Computed values

alpha-cristobalite SiO2 (101) surface carrying 4.9 × 10¹⁴ single silanols/cm², band of the bend of OH bonded to Si (mixed with the motion of the slab's own bonds; the lower in wavenumber of 2 such; one mode per cell) at the reacting site after the step O-SiMe3* + ZnEt2 → O-ZnEt* + SiMe3Et (earlier: SiMe3(NMe2) binds at O-H and loses NMe2 as HNMe2), in-plane cell area of 1.6 nm² | PBEsol (remark: not checked against measurements; the product may have lower forms; less sure, as it couples to atoms that were held) | IR intensity per cell with the field normal to the surface: 26 km/mol